DFT results

r²SCAN + one-dimensional multiphonon theory with HSE06 coupling gives substitutional barium on the hafnium site paired with substitutional tantalum on the hafnium site in monoclinic HfO₂ (total magnetization (μB): 1 for q = -2, 2 for q = -3) (remark: the spin is unsure; the pair isn't bound at some charges; one charge would lose its carrier to a band; such values missed their lab check badly, and real capture can be far faster) a σn (direct multiphonon, 300 K, q = -2) of 9.9e-24 cm².
r²SCAN + one-dimensional multiphonon theory with HSE06 coupling gives substitutional carbon on the nitrogen site paired with a vacancy on the aluminum sublattice in wurtzite AlN (μ_tot(q = +1) = 1 μB, μ_tot(q = 0) = 0 μB, q = +1 in a metastable atomic configuration) (remark: it has rearranged away from the named sites; one charge is never the lowest (negative U); the same atoms are lower as another defect; other routes probably dominate; such values missed their lab check badly, and real capture can be far faster) a σn (direct multiphonon, 300 K, q = +1) of 1e-24 cm².
HSE06 + one-dimensional multiphonon theory predicts that substitutional gold on the magnesium site in cubic magnesium oxide MgO [Fm-3m, no. 225] (total magnetization (μB): 1 for q = +2, 2 for q = +1) (remark: the spin is unsure; other routes probably dominate; such values missed their lab check badly, and real capture can be far faster) has a hole trapping cross-section at room temperature, direct multiphonon mechanism, trap charge +1 before capture of 5e-22 cm², a hole trapping cross-section at 150 K, direct multiphonon mechanism, trap charge +1 before capture of 7.2e-23 cm², a hole trapping cross-section at 450 K, direct multiphonon mechanism, trap charge +1 before capture of 1.1e-21 cm², a direct multiphonon hole capture coefficient at room temperature for the defect in charge state +1 of 3.9e-15 cm³/s and an activation energy of the hole capture cross section near 300 K for charge state +1 of 0.06 eV.
HSE06 + one-dimensional multiphonon theory gives substitutional phosphorus on the nitrogen site paired with a hydrogen interstitial defect in alpha-GaN (μ_tot(q = 0) = 1 μB, μ_tot(q = -1) = 0 μB, q = 0 in a metastable atomic configuration) (remark: one charge is never the lowest (negative U); the carrier moves to other atoms on the way, and a lower barrier may exist; other routes probably dominate; such values missed their lab check badly, and real capture can be far faster) a hole trapping cross-section at room temperature, direct multiphonon mechanism, trap charge -1 before capture of 4e-19 cm², a hole trapping cross-section at 150 K, direct multiphonon mechanism, trap charge -1 before capture of 4.1e-19 cm², a hole trapping cross-section at 450 K, direct multiphonon mechanism, trap charge -1 before capture of 7.4e-19 cm², a direct multiphonon hole capture coefficient at room temperature for the defect in charge state -1 of 4e-12 cm³/s and an activation energy of the hole capture cross section near 300 K for charge state -1 of 0.02 eV.